a-InGaZnO$_4$ at a low density of 5.24 g/cm³, O atom (bonded to 1 Ga and 2 Zn; 3.30 Å from the defect) at interstitial H (charge -1; as a hydroxyl; nearest metals Ga at 2.5 Å, In at 2.6 Å, Zn at 2.8 Å, In at 3.0 Å and In at 3.1 Å)
functional: DFT-r2SCAN
remark: not checked against measurements; a learned potential made the glass; metals trap two of the electrons, and in HSE06 such forms are almost never as stable as charge +1; without the cell's charged background, about 0.2 eV higher per unit of positive charge; with the core hole its sign may differ
initial-state O 1s core-level binding energy shift relative to the O average in the defect-free film: -0.18 eV
ΔE$_B$(O 1s, initial state) with respect to the same site in the defect-free cell: 0.22 eV

a-SiO$_2$ (4.1 Si-CH$_3$/nm²), etch step (*O)3Si(CH3) + HF(g) → (*O)2SiF(CH3) + *OH (HF breaking the Si-O back bond), at the Si atom initially coordinated to three O at 1.61, 1.64 and 1.66 Å and one C at 1.84 Å, breaking the 1.66 Å bond, 1.45 nm² supercell
functional: rev-vdW-DF2//r2SCAN+rVV10
remark: not checked against measurements; one patch of a glass that a learned potential made; one site of one small amorphous model
reactant adsorption energy (negative if bound): -0.41 eV
ΔE$_{rxn}$ (separated reactants → product, best site found): -1.82 eV

distorted form of the adsorbate-free c-TaN(100) surface, O atom (bonded to 2 H, and to Ta of the surface) of intact adsorbed H2O, θ = 0.65 nm⁻²
functional: RPBE ΔSCF on r2SCAN+rVV10 geometries
remark: its lab check passed, but had no case like this; the thin slab distorts; the surface is metastable, as it has a lower form; the slab is probably too thin, so it may be 0.4 eV off; at best metastable, as a reacted form is lower
binding energy E$_b$ of the oxygen 1s level with respect to the Fermi energy after calibration to one experimental line: 534.44 eV

reaction Ru(EtCp)(dmpd)* + O* → Ru(cyclo[C(CHCH3)CHCHCHCH])(dmpd)* + OH* on Ru(0001) precovered with 7.5 O per nm², 1.59 nm² cell, dmpd: 2,4-dimethylpentadienyl
functional: rev-vdW-DF2
remark: the barrier may be too high, as the path starts above the reactants' lowest state
TS C···H distance (bond cleavage): 1.47 angstrom
forming H-O bond distance at the TS: 1.13 angstrom
transition-state imaginary-mode wavenumber with immobile slab atoms, sign dropped: 845 1/cm
net charge on the adsorbate at the saddle point (Bader partitioning): -0.12 e
zero-point vibrational energy correction to the forward reaction barrier: -0.16 eV

N2O adsorbed on Si(111), with one H on each top Si atom, coverage 0.87 per nm², intact
functional: RPBE-D3//r2SCAN+rVV10
remark: not checked against measurements; at best metastable, as a reacted form is lower in r2SCAN+rVV10
adsorption energy, negative when adsorption is favourable: -0.13 eV

gaseous MoO(acac)⁺, triplet, cation of: (acetylacetonato)oxomolybdenum
functional: ωB97X-D3(BJ)
Hirshfeld charge of the molybdenum atom: 1.07 e
Hirshfeld net atomic charge of the lone O substituent at the central Mo: -0.26 e
q$_{Hirshfeld}$(acac): 0.20 e
Mo Hirshfeld spin population: 1.91
spin population (Hirshfeld) of the terminal oxygen attached to the central molybdenum: -0.06
Hirshfeld spin population on the acetylacetonato ligand: 0.15

monoclinic HfO$_2$, Ti–H complex (Ti$_{\mathrm{Hf}}$–H$_{\mathrm{i}}$), ground-state structure at each charge state q
functional: DD-r2SCAN
remark: the supercell may bias an open shell's anisotropy; not checked against measurements
rate of change of formation energy with (001) in-plane biaxial tensile strain at charge 0: -4 meV/%
formation energy change per unit tensile strain under [100] uniaxial stress, defect charge 0: -9 meV/%

wurtzite GaN doped with 8.33% Gd on the cation sites, film orientation (0001), biaxial strain -1%, one Ga$_{44}$Gd$_4$N$_{48}$ SQS, switching path: uniform, via layered hexagonal
functional: DFT-r2SCAN
remark: the same calculation in r2SCAN+rVV10 missed its lab check; real films switch at far lower fields
intrinsic coercive field for forward switching, from the steepest slope of the energy path: 44.3 MV/cm
intrinsic coercive field for backward switching, from the steepest slope of the energy path: 43.9 MV/cm

Dy-substituted m-phase HfO$_2$ (P21/c) with a Dy cation fraction of 12.5% and a compensating O-vacancy fraction of 3.12%, 0 GPa, Hf$_{28}$Dy$_4$O$_{62}$ quasirandom supercell, single configuration
functional: HSE06 on r2SCAN+rVV10 geometries
remark: not checked against measurements; 4f levels left out
HOMO energy relative to the polar Pca2_1 phase, anion-aligned: -0.02 eV
conduction band edge relative to that of the polar Pca21 phase, with levels aligned at the anions: -0.11 eV

a-In–Ga–Zn–O with cation ratio In:Ga:Zn = 2:1:1, O atom (bonded to 1 In, 1 Ga and 1 Zn at 1.82 to 2.06 Å), sample 7, generated by quenching, no defect introduced
functional: LAK on r2SCAN geometries
remark: such values missed their lab check; a learned potential made the glass
¹⁷O quadrupole coupling constant (C_Q): 4.96 MHz

gas-phase dissociative electron attachment e⁻ + BCl3(NCMe) → BCl3⁻ + MeCN, NCMe: acetonitrile
functional: PBE0-D3(BJ)//ωB97X-D3(BJ)
remark: not checked against measurements
minimum energy thermochemically required for the reaction at 0 K: -0.19 eV

otherwise clean Si(001)-2×1, with its top layer of Ge, reaction AsH* → As* + H* (decomposition of an adsorbed fragment; the group's H moves to a surface Ge atom that is two bonds from its site) bridging the two atoms of one dimer (Ge and Ge), 2.36 nm² supercell
functional: transition-state theory on RPBE//r2SCAN+rVV10
remark: r2SCAN+rVV10 missed its lab check on barriers
common logarithm of the barrier-crossing rate coefficient in s⁻¹ at 400 °C: 4.7
common logarithm of the barrier-crossing rate coefficient in s⁻¹ at 600 °C: 6.6
common logarithm of the barrier-crossing rate coefficient in s⁻¹ at 800 °C: 7.8
common logarithm of the barrier-crossing rate coefficient in s⁻¹ at 1000 °C: 8.6

(110) face of bare tungsten, ordered monolayer of the phosphonic acid C10H6F17O3P (R-PO(OH)2 → RPO3H* + ½ H2, R = 1H,1H,2H,2H-perfluorodecyl), surface density 2.36 molecules per nm², 1 in each cell
functional: r2SCAN+rVV10 on rev-vdW-DF2 geometries
remark: this kind of calculation missed its lab check; such changes were mostly too negative
work-function modification Δϕ due to the coating: -2.01 eV

O vacancy occupied by a single H atom in a-In$_2$O$_3$, charge -1, H coordinated by 2 In (1.92 Å, 1.93 Å), nearest-neighbour O of H at 2.41 Å
functional: DFT-r2SCAN
remark: a learned potential made the glass; this method's wavenumbers just missed their lab check
highest H vibrational frequency in the harmonic approximation: 1340 1/cm
Bader charge of H: -0.46 e

MoO(acac) adsorbed on Mo(321), acac: acetylacetonate
functional: optB88-vdW//rev-vdW-DF2
remark: the same calculation in rev-vdW-DF2 missed its lab check
E$_f$ (vs. Mo(s), CH$_4$(g), H$_2$O(g), H$_2$(g)): 0.06 eV

amorphous In-Ga oxide (In:Ga = 1:1), O atom (bonded to 4 In; 3.53 Å from the defect) at interstitial H (charge -1; as H on metal; nearest metals Ga at 1.5 Å, In at 1.9 Å, In at 3.1 Å, Ga at 3.2 Å and Ga at 3.2 Å)
functional: DFT-r2SCAN
remark: such values missed their lab check; a learned potential made the glass; usually not the lowest form at this charge; the sign means little, as η is near 1
¹⁷O quadrupole coupling constant (C_Q): 2.61 MHz
η$_Q$: 0.98